DFT results

At the PBEsol ΔSCF on r2SCAN+rVV10 geometries level, a C atom (bonded to H, 2 C and Mg; one of 8 alike) of intact adsorbed Mg(EtCp)2 on α-cristobalite SiO2(101) with 4.9 single silanols per nm² (coverage 0.61 per nm²) (remark: not checked against measurements) shows a core-level C 1s binding-energy shift (relative to C bonded to H, 2 C and Mg in gaseous Mg(EtCp)2, a mean over 8 such atoms) of -0.99 eV. At the PBEsol ΔSCF on r2SCAN+rVV10 geometries level, a C atom (in C8H25N4Zr; bonded to 3 H and N; one of 8 alike) of reacted Zr(NMe2)4 (turned into C8H25N4Zr (with H from the slab, on O)) on OH/H-terminated Si(100)-(2×1) (one of each per dimer, all OH on the same side of the dimer row) (surface concentration Γ = 0.85 nm⁻²) (remark: not checked against measurements; the surface is metastable, as it has a lower form; other products may be lower) shows a core-level C 1s binding-energy shift (relative to C bonded to 3 H and N in gaseous Zr(NMe2)4, a mean over 8 such atoms) of -0.79 eV. According to r2SCAN ΔSCF on r2SCAN+rVV10 geometries, a C atom (bonded to H and 2 C; one of 5 alike) of intact adsorbed aniline on clean (101)-oriented anatase-type TiO2 surface (surface concentration Γ = 0.86 nm⁻²) (remark: not checked against measurements) has a core-level C 1s binding-energy shift (relative to C bonded to H and 2 C in gaseous aniline, a mean over 5 such atoms) of 0.11 eV, an initial-state part of the C 1s shift (relative to C bonded to H and 2 C in gaseous aniline, a mean over 5 such atoms) of 1.21 eV and a final-state (screening) part of the C 1s shift (relative to C bonded to H and 2 C in gaseous aniline, a mean over 5 such atoms) of -1.10 eV. At the HSE06 ΔSCF on r2SCAN+rVV10 geometries level, a C atom (bonded to 3 H and N; one of 4 alike) of intact adsorbed SiH2(NMe2)2 on amorphous HfO2 with a surface OH density of 6.7 nm⁻² (surface concentration Γ = 0.84 nm⁻²) (remark: not checked against measurements; one small patch, and a learned potential made the glass) shows a core-level C 1s binding-energy shift (relative to C bonded to 3 H and N in gaseous SiH2(NMe2)2) of -1.08 eV.